Computed values

crystal & system & method & remark & result \\
\hline
electron-impact cracking of WO2 gas to WO⁺ + O + 2e⁻ & - & B2GP-PLYP-D3(BJ)//ωB97X-D3(BJ) & not checked against measurements & thermodynamic threshold energy at 0 K 14.77 eV \\
low-density a-InGaZnO4 model with ρ = 5.24 g·cm⁻³ & O atom (bonded to 2 In and 2 Zn; 2.56 Å from the defect) at interstitial H (charge -1; as H on metal; nearest metals Zn at 1.6 Å, Zn at 1.7 Å, Ga at 2.7 Å, Zn at 3.1 Å and In at 3.1 Å) & DFT (r2SCAN) & such values missed their lab check; a learned potential made the glass; usually not the lowest form at this charge; the sign means little, as η is near 1 & ¹⁷O quadrupolar coupling constant C_Q -2.20 MHz; ηQ 0.93 \\
low-cristobalite SiO2(101) (NH2 coverage: 4.9 nm⁻²) & band of the antisymmetric N-H stretch of weakly hydrogen-bonded NH2 bonded to Si (8 modes per cell), supercell cross-section 1.6 nm² & r2SCAN+rVV10 & one of several forms of this termination & average length of the stretching bonds 1.010 Å; bond-parallel Cartesian force constant k∥ between the two bonded atoms 42.3 eV/Å² \\
abstraction WOCl4(g) + CH3(g) → WOCl3(g) + CH3Cl(g) & - & PW6B95-D3(BJ)//ωB97X-D3(BJ) & the same calculation in ωB97M-V missed its lab check on activation energies; strong spin-orbit coupling is left out & enthalpy of activation at 298 K (doublet pathway, from separated reactants) -4.6 kJ mol⁻¹ \\